(111) cleavage through a layer of substitutional Au on Ir sites in Ir (space group Fm3̄m) (3.91 Au atoms/nm² (1 per 4 primitive surface cells), charge-neutral supercell, cleaved between atomic layers 2.22 Å apart) was studied in RPBE on rescaled r²SCAN geometries (remark: not checked against measurements), where its rigid ΔW_sep per Au atom (doped minus pure crystal) equals -1.10 eV, its maximum traction under rigid separation (estimated at the r2SCAN peak-traction opening) equals 31.2 GPa and its estimated change in peak cohesive stress (σ_max − σ_max,pure)/σ_max,pure at the r2SCAN peak-traction opening equals -16.3 %.

Within HSE06 ΔSCF on r²SCAN geometries, a Zn atom (neighbours O at 1.87 and 1.98 Å; H at 1.59 Å; nearest metal Zn at 2.64 Å; 1.59 Å from the defect) at an O vacancy holding one H (charge -1; as H on metal; the missing O was bonded to 1 Ga and 2 Zn; nearest metals Zn at 1.2 Å, Zn at 1.8 Å, Ga at 1.9 Å, Zn at 3.3 Å and Ga at 3.8 Å) in reduced-density amorphous InGaZnO₄ (ρ = 5.53 g cm⁻³) (remark: not checked against measurements; a learned potential made the glass; it may ionize in a larger cell; metals trap two of the electrons, and in HSE06 such forms are almost never as stable as charge +1; without the cell's charged background, about 0.2 eV higher per unit of positive charge) is found to have a Zn 2p XPS binding energy shift vs. the mean over Zn atoms in the defect-free film of 0.16 eV.

a lone gallium adatom on monolayer MoTe₂ was studied in transition-state theory on rev-vdW-DF2 with r²SCAN+rVV10's prefactor (remark: the same calculation in r2SCAN+rVV10 missed its lab check on barriers), where its per-path rate constant for hopping in the lowest-barrier direction at 25 °C equals 2.4e+10 s⁻¹, its per-path rate constant for hopping in the lowest-barrier direction at 100 °C equals 6.9e+10 s⁻¹ and its per-path rate constant for hopping in the lowest-barrier direction at 250 °C equals 2.3e+11 s⁻¹.

the aqueous cleavage of the Si-Si bond of SiH₃-SiH₃ (a cluster model of silicon) by F⁻ (associative attack at 1 molar etchant, with 4 more water molecules included explicitly) was studied in r²SCAN-D4/SMD//B3LYP-D4 (remark: this method missed its lab check), where its Gibbs free energy change from the separated reactants to the product complex at 25 °C equals -29.9 kJ mol⁻¹.

Within DD-PBE0 on HSE06 geometries, the (Y_Hf–La_Hf) defect complex in HfSiO₄ (space group I4₁/amd) (charge 0, spin 1, about C1 symmetry, nucleus: O with 1 Si at 1.62 Å, 1 Hf at 2.15 Å and 1 Y at 2.60 Å, 6.67 Å from the atom with the most spin) (remark: the defect's images may have set the spin's place) is found to have a ¹⁷O Fermi contact term of -16.9 MHz, an anisotropic part b of the ¹⁷O hyperfine interaction (A∥ = a_iso + 2b) of -39.1 MHz, a ¹⁷O quadrupole coupling constant of -8.51 MHz and a Voronoi atomic spin population ρ of 0.475 electrons.

Within r2SCAN, B on N's site next to C on N's site in h-BN (space group P63/mmc) (at the measured lattice, charge +3, atom: N with 4 B at 1.54 to 1.58 Å, 1.5 Å from the defect) is found to have a N Bader charge q (ground state) of -2.25 e and a change in N Bader charge relative to the perfect crystal of -0.03 e.

Within r²SCAN+rVV10, a short-circuited Ir(110)/HfO₂(001)/Ir(110) capacitor with a polar Pca2_1 film (8 cation planes thick, fcc Ir strained to fit the film, abrupt single-domain model, polarization counted from cubic fluorite, polarized from bottom to top, with one O moved from the film's outermost layer into the electrode at the bottom interface, one per 79 Å², neutral cell) (remark: this method missed its lab check) is found to have a ΔE for O transfer (film → electrode) of 4.76 eV.

Within rev-vdW-DF2, HBr/MoSi₂(110) (tetragonal phase, Mo/Si-terminated) (remark: this method missed its lab check) is found to have a chemisorption or physisorption energy (negative if bound) of -0.61 eV.

Within B2GP-PLYP-D3(BJ)//ωB97X-D3(BJ), the gas-phase dissociative ionization e⁻ + VHEt3 → VHEt2⁺ (rearranged) + C2H5 + 2 e⁻ (remark: not checked against measurements; a ground state's spin is unsure) is found to have a thermochemical threshold Eth(0 K) of 8.49 eV.

Within rev-vdW-DF2, Si-terminated C49-TiSi₂(021) with Hf in place of one Si atom 5.1 Å below the surface (axis setting a < c < b) (remark: the real surface would probably be partly covered by its own adatoms) is found to have a h_Hf above the clean-surface top atomic plane of -4.97 Å, an off-center displacement of Hf of 0.12 Å, a nearest Hf–Si separation of 2.64 Å, a nearest Hf–Ti separation of 2.75 Å, a partial charge on Hf from Bader analysis of 0.99 e and a max. host atom displacement of 0.21 Å.

A Si atom (bonded to 2 O at 1.63 to 1.64 Å and 2 Si at 2.32 to 2.36 Å; 5.8 Å from the defect's centre; 0.5 Å into the Si from the Si/SiO2 interface at the channel's upper face) at interstitial H (charge -1; 2.8 Å into the amorphous SiO2 from the Si/SiO2 interface at the channel's upper face) in a stack of ZrO₂/SiO₂ (IL)/Si(001) was studied in PBEsol ΔSCF on HSE06 geometries (remark: atoms' shifts narrowly missed their lab check; one small model of the interface; atoms move off their sites; the frozen core made Si's shifts 12% too large in test molecules), where its binding-energy shift of the Si 2p photoemission line from its mean position in the defect-free Si interior equals 1.48 eV, its initial-state (IS) core-level shift ΔEIS of Si 2p, with the mean binding energy inside the defect-free silicon taken as zero equals 0.78 eV and its final-state contribution to the Si 2p core-level shift relative to the mean line inside defect-free Si equals 0.70 eV.

Within ωB97M-V//ωB97X-D3(BJ), the reactant complex of the gas-phase ligand exchange SiHCl2CH3 + Al(CH3)3 → SiCl2(CH3)2 + AlH(CH3)2 (singlet) (remark: not checked against measurements) is found to have a ΔH_298 with respect to the isolated reactants of -27.3 kJ mol⁻¹.

A surface Cu atom (bonded to 9 Cu, and to O of the adsorbate; 0.1 Å above the adsorbate-free surface's top heavy atom) beside intact adsorbed Si(OEt)4 on uncovered (111) face of copper (surface concentration Γ = 0.67 nm⁻²) was studied in r²SCAN on r²SCAN+rVV10 geometries, where its ground-state q_Bader(Cu) equals 0.10 e and its QTAIM charge of Cu in the presence of the core hole, including the hole's charge equals 0.59 e.

The reaction Zn* + 2 F* + SiCl4(g) → Zn vacancy + ZnFCl(g) + SiFCl3(g) at a top Zn atom (originally bonded to 5 F) on ZnF₂(101) (in-plane supercell area: 1.32 nm2) was studied in rev-vdW-DF2//r²SCAN+rVV10 (remark: r2SCAN+rVV10 missed its lab check on which materials etch), where its energy change of the overall reaction per etched atom equals 1.90 eV.

Within HSE06 on r²SCAN+rVV10 geometries, polar orthorhombic (Pca21) HfO2 with Gd on 6.25% of the cation sites and compensating vacancies on 1.56% of the O sites ((111) film at -3% biaxial strain, one quasi-random Hf30Gd2O63 cell, uniform polarization reversal with the polar and spacer layers swapping roles) (remark: not checked against measurements) is found to have a barrier height for polarization switching of 37.5 meV per formula unit.

Within PBE0-D3(BJ) on r²SCAN+rVV10 geometries, the reaction Si-O + HBr → Si-Br + H-O of one molecule with one Si-O bond in SiOₓ glass (x = 1.75, simulated as Si₄₀O₇₀) (one site chosen for a low TS energy: bond length 1.65 Å, Si under attack bound to 3 O and 1 Si, departing O bound to 2 Si, ∠Si–O–Si = 135°) (remark: the same calculation in r2SCAN+rVV10 missed its lab check on reaction energies; the glass is a bond-switching model) is found to have an energy of reaction from the separated gas molecule and glass, negative when energetically favored of -0.23 eV.

Within B3LYP-D4/C-PCM, the aqueous cleavage of the Si-C bond of Si(OH)F2-CH2SiH3 (a cluster model of SiC or SiCO) by F⁻ with NH4⁺ (3 further explicit waters, etchant at 1 mol/L, its parts already together, associative path) (remark: this method missed its lab check; B3LYP-D4 and ωB97M-V disagree, so the saddle may be misplaced) is found to have a Gibbs free energy increase at 25 °C between the two points that define the ωB97M-V barrier of 166.8 kJ mol⁻¹.

An O atom (bonded to 3 Al at 1.76 to 1.94 Å; 2.7 Å from the defect's centre; 3.6 Å into the amorphous Al2O3 from the electrode's outer plane) at interstitial Cl (2.2 Å into the amorphous Al2O3 from the electrode's outer plane) in a stack of Mo(110)/a-Al₂O₃/Mo(110) stack with 6.2 extra O atoms per nm² was studied in r²SCAN ΔSCF (remark: atoms' shifts narrowly missed their lab check; one small model of the interface; the stack has a lower, rebuilt form; includes a wider rearrangement of the stack; the oxide's binding energies are probably too high), where its O 1s core-electron binding energy (CEBE) from the Fermi level, with one-line calibration to experiment equals 531.38 eV.

rock salt AlN with Li on 12.5% of the cation sites and Si on 25% of the cation sites (stress-free, one quasi-random Al30Si12Li6N48 cell) was studied in r²SCAN+rVV10, where its cell volume normalised by the number of cation sites equals 16.04 Å^3.

Within B2GP-PLYP-D3(BJ)//ωB97X-D3(BJ), the gas-phase dissociative electron attachment e⁻ + SbCl2(NHtBu) → SbCl(NHtBu)⁻ + Cl (remark: not checked against measurements) is found to have a thermochemical threshold Eth(0 K) of 1.98 eV.

Within harmonic transition-state theory on optB88-vdW//rev-vdW-DF2, dissociation of adsorbed SiH₃N(CH₃)₂ into SiH₂N(CH₃)₂* and H* on the Ni/Si-terminated (111) surface of NiSi at an EtCp precoverage of 1.9 nm⁻² (periodic surface cell of 1.54 square nanometres) (remark: the same calculation in rev-vdW-DF2 missed its lab check on clean surfaces' barriers; the saddle has no imaginary mode on a rigid slab; any barrier to entering the layer is left out; the saddle is mainly another motion than the bond's breaking; may be too fast, as any rise to the separated fragments isn't counted) is found to have a log10 of the reactive sticking coefficient at 300 °C, neglecting site blocking by the layer of -0.5.

a 5-atom Au cluster on bare CoSi2(111), ending in a Si-Co-Si trilayer (unreacted with the surface) was studied in RPBE (remark: the same calculation in r2SCAN+rVV10 missed its lab check; a larger cell may hold a lower, longer shape), where its E(heaped or upright) − E(flat-lying) equals -0.05 eV.

Within r²SCAN+rVV10, a gain peak (mostly the umbrella of CH3 bonded to three Ru) in the infrared difference spectrum (after less before, reacting groups only, field normal to the surface, 20 cm-1 line width) of the step SiMe3* → SiMe2* + Me* (earlier: SiMe3(NMe2) dissociates at its bond to NMe2) on uncovered (0001) face of ruthenium (slab model with a cell area of 1.0 nm²) (remark: not checked against measurements; the product may have lower forms) is found to have a height-matched single-line IR intensity gained per simulation cell of 8.5 km/mol.

A freestanding 0.21 nm (011̄2) film of Pt₂Al₃ (space group P3̄m1) (3-layer slab) was studied in RPBE on rescaled r²SCAN geometries (remark: this method missed its lab check on elements' work functions; may not be converged in k-points), where its work function equals 4.57 eV.

Within r2SCAN, an O atom (bonded to 4 In; 2.88 Å from the defect) at an O vacancy holding two H (charge 0; as two H on metals; the missing O was bonded to 3 In; nearest metals In at 1.8 Å, In at 2.3 Å, In at 2.4 Å, In at 3.1 Å and In at 3.3 Å) in a-InZnO (In:Zn = 5:1) (remark: such values missed their lab check; a learned potential made the glass) is found to have an oxygen-17 quadrupolar coupling C_Q of 2.07 MHz and a ηQ of 0.54.

Within HSE06, the point defect W_Zr in m-ZrO₂ (charge +1, spin 1/2, about C1 symmetry, nucleus: O with 1 W at 1.95 Å and 2 Zr at 2.13 to 2.24 Å, 1.95 Å from the atom with the most spin) is found to have a ¹⁷O Fermi contact term of 0.37 MHz, an anisotropic part b of the ¹⁷O hyperfine interaction (A∥ = a_iso + 2b) of -5.23 MHz, a ¹⁷O quadrupole coupling constant of -2.76 MHz, a quadrupolar asymmetry parameter ηQ of 0.40, a Voronoi atomic spin population ρ of 0.032 electrons and an integrated p spin density inside the atomic PAW sphere of 0.009 electrons.

The point defect Sn_Se in MgZn₃Se₄ (space group P4̄3m) (atomically ordered alloy) was studied in HSE06 (remark: this charge state isn't settled), where its dNN(Sn–Se) at q = +4 equals 2.69 Å, its Sn displacement from the ideal lattice site, charge state +4 equals 1.73 Å, its dNN(Sn–Se) at q = +3 equals 2.80 Å, its Sn displacement from the ideal lattice site, charge state +3 equals 1.43 Å, its dNN(Sn–Zn) at q = +2 equals 2.64 Å and its Sn displacement from the ideal lattice site, charge state +2 equals 1.06 Å.

the reaction NiCp(NO)* → Ni(cyclo[CCHCHCHCH])(NO)* + H* on Si-terminated NiSi2(111) precovered with 15.6 Ni per nm² (periodic surface cell of 1.15 square nanometres) was studied in optB88-vdW//rev-vdW-DF2 (remark: the same calculation in rev-vdW-DF2 missed its lab check on clean surfaces' barriers; it binds differently on the clean surface), where its ETS(covered) − ETS(clean), both relative to the gas phase equals -1.30 eV.

tungsten at the coherent interface between Ir(111) and Ru(0001) (interfacial solute density of one atom per 0.77 nm², 1:1 surface cells in coincidence at 0°, ruthenium layer strained by 0.5% and 0.5%) was studied in RPBE (remark: not checked against measurements; an idealized interface, with no sites tried inside the Ru), where its segregation energy at the most stable site, relative to a substitutional site in bulk Ir (negative = favorable segregation) equals 0.17 eV.

Within HSE06, an O atom (bonded to 3 Hf at 2.10 to 2.17 Å; 4.8 Å from the defect's centre; 3.3 Å into the amorphous HfO2 from the SiO2/HfO2 interface nearest the channel's upper face) at an O vacancy (charge +1; spin moment 1 μB; 2.7 Å into the amorphous HfO2 from the SiO2/HfO2 interface nearest the channel's upper face) in a stack of HfO2/SiO2 on Si(001) (remark: one small model of the interface) is found to have a ground-state O partial charge from intrinsic atomic orbitals of -0.78 e.

A C atom (bonded to 3 H and Pt; C-Pt 2.07 Å) of intact adsorbed Pt(MeCp)Me3 on clean GaN(101̄0) (surface concentration Γ = 1.01 nm⁻²) was studied in PBEsol ΔSCF on r²SCAN+rVV10 geometries (remark: its lab check passed, but had no case like this; partly dissociated, with a bond stretched by over 18%; at best metastable, as a reacted form is lower), where its EB(C 1s) (adsorbate-free surface E_vac = 0, calibrated to one experimental line) equals 289.35 eV.

Within DD-PBE0 on HSE06 geometries, the (Sr_Hf–Sn_Hf) defect complex in monoclinic HfO₂ (charge -1, spin 1/2, about C1 symmetry, nucleus: O with 1 Sn at 1.99 Å, 1 Hf at 2.08 Å, 1 O at 2.12 Å and 1 Sr at 2.44 Å, 2.12 Å from the atom with the most spin) (remark: this charge is never the stable one) is found to have a ¹⁷O Fermi contact term of -53.7 MHz, an anisotropic part b of the ¹⁷O hyperfine interaction (A∥ = a_iso + 2b) of -73.5 MHz, a ¹⁷O quadrupole coupling constant of 6.71 MHz and a Voronoi atomic spin population ρ of 0.448 electrons.